{"formula": "fluorinated wz-ZnO(10-10), 11.9 F nm⁻²", "case": "ligand transfer F* + BCl3 → Cl* + BFCl2, which hands Cl to a top Zn atom (originally bonded to 4 F and 1 O), cell area 1.34 nm²", "xc": "r2SCAN+rVV10", "remark": "this method missed its lab check on barriers; a higher saddle may lie on the way; a more strongly bound state lies off this path; no saddle was found; the surface is metastable, as it has a lower form", "effective barrier including desorption, defined as the largest rise from any state to a later state [eV]": 0.43}
{"formula": "initially clean InP(110) after adsorption of 2.0 O atoms per nm²", "case": "removal of one surface atom as InO(g), cell area 1.47 nm²", "xc": "rev-vdW-DF2//r2SCAN+rVV10", "remark": "not checked against measurements; a rebuilt layer, which a real surface needn't reach; an upper bound", "minimum removal energy over the sites sampled, any ligands coming from the surface [eV]": 6.69}
{"formula": "(110)-oriented CuCl surface", "case": "reaction Cu* + Cl* + iPrOH(g) → Cu(OiPr)* + HCl(g) at a top Cu atom (originally bonded to 3 Cl), cell area 1.60 nm²", "xc": "RPBE//r2SCAN+rVV10", "remark": "not checked against measurements; the whole slab distorted, so it may not be the real surface", "ΔE_rxn for the ligand-uptake step [eV]": 1.18}
{"formula": "tetragonal WSi2", "sg": "I4/mmm, no. 139", "case": "tungsten-site rhodium (Rh_W)", "xc": "RPBE on r2SCAN geometries", "remark": "not checked against measurements; may not be converged with the cell's size", "solution energy of Rh relative to bulk Rh and bulk W [eV]": 0.75}
{"formula": "non-crystalline In–Ga–Zn oxide with [In]:[Ga]:[Zn] = 4:1:1", "case": "O atom (bonded to 4 In; 3.04 Å from the defect) at an O vacancy (charge 0; the missing O was bonded to 4 In; nearest metals In at 1.8 Å, In at 2.1 Å, In at 2.2 Å, In at 2.8 Å and In at 3.5 Å)", "xc": "HSE06 on r2SCAN geometries", "remark": "such values missed their lab check; a learned potential made the glass; includes a lasting rearrangement of the glass", "nuclear quadrupole coupling constant C_Q of ¹⁷O [MHz]": 2.03}
{"formula": "gas-phase dissociative ionization e⁻ + TiCl3(hfac) → TiCl3⁺ + hfac + 2 e⁻", "case": "hfac: hexafluoroacetylacetonato", "xc": "ωB97M-V//ωB97X-D3(BJ)", "remark": "not checked against measurements", "thermochemical threshold at 0 K [eV]": 12.69}
{"formula": "silicon dangling bond back-bonded to three oxygen atoms near the interface of SiO2 with Si(001)", "case": "3.1 Å into the amorphous SiO2 from interface 1, total charge 0, reaction: Si• + HCl → Si-Cl + H", "xc": "RPBE + transition-state theory with a kT/h prefactor", "remark": "one path at one site in one model; not checked against measurements", "log₁₀ of the forward reaction rate (s⁻¹) including zero-point energy at 125 °C": 9.3, "log₁₀ of the forward reaction rate (s⁻¹) including zero-point energy at 400 °C": 11.0, "common logarithm of the zero-point-corrected back-reaction rate in s⁻¹ at 125 °C": 5.7, "common logarithm of the zero-point-corrected back-reaction rate in s⁻¹ at 400 °C": 8.8}
{"formula": "nickel interstitial in amorphous MgSiO3", "case": "cell average, taking the minimum-energy configuration from each cell", "xc": "PBEsol on r2SCAN geometries", "remark": "not checked against measurements; a learned potential made the glass", "trap level Et − Ev (+2/+1) [eV]": 1.06, "trap level Et − Ev (+1/0) [eV]": 2.53, "acceptor ionization energy (0/-1) [eV]": 3.19}